Simulation summary

According to HSE06 on r2SCAN geometries, a Zn atom (neighbours O at 1.88, 1.91 and 1.94 Å; H at 1.73 Å; nearest metal Ga at 2.85 Å; 1.73 Å from the defect) at interstitial H (charge 0; as H on metal; nearest metals Zn at 1.7 Å, Zn at 2.0 Å, Ga at 2.6 Å, Ga at 3.3 Å and In at 3.3 Å) in a-In–Ga–Zn–O with cation ratio In:Ga:Zn = 1:1:2 (remark: a learned potential made the glass; the structure isn't a minimum in HSE06; this form is never the stable one in HSE06) has a spin-up minus spin-down s-electron count in the atomic PAW sphere of -0.011 electrons, an atomic p spin population (PAW sphere) of 0.016 electrons and an atomic d spin population ρd within the PAW radius of 0.047 electrons.
According to r2SCAN+rVV10, diffusion of the Si vacancy in bulk Pnma NiSi (remark: the same calculation in r2SCAN missed its lab check) has a migration barrier Em of 0.97 eV.
At the r2SCAN with semicore states level, an O atom (bonded to 3 Ga at 1.82 to 2.00 Å) in amorphous Ga2O3 (melt-quench model no. 4, without defects) (remark: such values missed their lab check; a learned potential made the glass) shows an electric quadrupole coupling constant C_Q of the O-17 nucleus of 3.88 MHz.
According to r2SCAN-D4//PBE0-D3(BJ), the gas-phase reaction Pt(MeCp)(CH3)3 → Pt(CH3)2 + cyclo[C(CH3)CHCH(CH3)CHCH] (remark: not checked against measurements) has an enthalpy of reaction at 298 K of 150.5 kJ/mol.
According to HSE06, a N_i center in m-HfO2 (remark: a lower state may be missing; a charge may not be stable; this method missed its lab check on levels) has a ZPL of the conduction-band-to-defect transition (initial charge state 0) of 3.11 eV, a reorganisation energy λ for electron capture by a centre of charge 0 of 1.67 eV, an emission peak energy for radiative electron capture in charge state 0 of 1.44 eV and a PL FWHM (300 K, electron capture, initial charge 0) of 0.81 eV.
At the ωB97M-V/SMD//B3LYP-D4 level, the SiH2(OH)-Si(SiH3)2GeH3/H2O etch reaction (SiGe cluster model, Si-Si bond breaking, aqueous) (model with 3 extra explicit waters, reacting directly in pure water without forming an adduct) (remark: this method missed its lab check; the change with temperature is unreliable) shows a Gibbs free energy of activation ΔG‡ at 80 °C for the greatest climb from the reactants or any previously reached minimum of 86.5 kJ/mol, a log10 of the Eyring rate constant per bond (s⁻¹) in pure water at 80 °C of 0.1, a Gibbs free energy of activation ΔG‡ at 160 °C for the greatest climb from the reactants or any previously reached minimum of 100.5 kJ/mol and a log10 of the Eyring rate constant per bond (s⁻¹) in pure water at 160 °C of 0.8.
At the r2SCAN+rVV10 level, Hf0.5Zr0.5O2:Ti (6.25 cat%) in the monoclinic P21/c phase (εxx = εyy = -2% referred to the polar phase's (111) plane, this phase's own lowest-energy orientation, one SQS realization, Hf15Zr15Ti2O64) (remark: not checked against measurements; the monoclinic phase is strongly distorted) shows a relative energy (polar Pca2_1 film = 0) of -2.4 meV per formula unit.
At the TASK level, gamma-TiAl (space group P4/mmm) (remark: not checked against measurements) shows a SF, summed over both spins of 33.3 Å⁻², an average Fermi velocity of 5.09 ×10⁵ m/s and a density of states at the Fermi level of 0.698 states/(eV atom).
According to B3LYP-D4/C-PCM, the intermediate in the aqueous cleavage of the Si-C bond of SiF3-CH3 (a cluster model of a low-k organosilicate) by water (1 further explicit water, in pure water, associative path; at this point: adduct) has a d(Si–C) for the bond to the leaving group of 1.878 Å.
At the B2GP-PLYP-D3(BJ)//ωB97X-D3(BJ) level, the gas-phase ion-pair formation e⁻ + OsO2F2 → OsOF2⁺ + O⁻ + e⁻ (remark: not checked against measurements) shows a thermodynamic energy threshold E_thr at 0 K of 13.42 eV.
According to PBE0-D3(BJ)//ωB97X-D3(BJ), O⁻ formation via the gas-phase ion-pair process CoO + e → O⁻ + Co⁺ + e (remark: not checked against measurements) has a thermodynamic energy threshold E_thr at 0 K of 10.15 eV.
According to rev-vdW-DF2, the decomposition of surface-bound C2H5 to surface-bound CH3CH and hydrogen adatom on Ru(10-11) (remark: not checked against measurements) has a reaction energy E_rxn, non-interacting separate adsorbates of -0.51 eV.